formula & system & method & remark & average back-bond ICOHP to Ge before surface modification (bonds that stay intact, surface Ge that receives 1 added Cl) [eV] & mean ICOHP of remaining germanium–germanium back bonds after the modification at surface Ge attached to 1 added Cl [eV] \\
\hline
Ge(110):H, one H on each top Ge atom, after substituting Cl for 4.4 H per nm² & lateral cell area of 1.36 nm² & r²SCAN+rVV10 & from a provisional projection & -5.32 & -5.36 \\